crystal	symmetry	system	theory	remark	result
monoclinic zirconium dioxide	#14	Ru_Zr center, charge +2, spin 1, about C1 symmetry, nucleus: O with 1 Ru at 1.90 Å and 2 Zr at 2.21 to 2.22 Å, 1.9 Å from the atom with the most spin	HSE06 hybrid DFT	the ground state is unsure	isotropic ¹⁷O hyperfine coupling a -8.51 MHz; axial ¹⁷O hyperfine coupling b (A∥ = a + 2b) -13.9 MHz; quadrupole coupling eQVzz/h of ¹⁷O -6.65 MHz; field-gradient asymmetry η 0.42; net spin on the atom (in its Voronoi cell) 0.216 electrons; net s spin on the atom (in its PAW sphere) 0.003 electrons
Σ3 [1-10]-axis symmetric tilt grain boundary with (112) boundary plane in bcc W	-	stretched perpendicular to the GB plane at 0 K, in-plane lattice parameters fixed, bicrystal of 20 sites, 2.7 Å minimum width, GBs 13 Å apart, energy cutoff of 450 eV, strain measured from the undoped bicrystal length, tension taken as positive	DFT (PBEsol)	-	normal stress (at 0% strain) 0.2 GPa; normal stress (at 3% strain) 14.1 GPa; normal stress (at 6% strain) 24.4 GPa; normal stress (at 9% strain) 32.8 GPa; normal stress (at 12% strain) 38.5 GPa; normal stress (at 15% strain) 42.9 GPa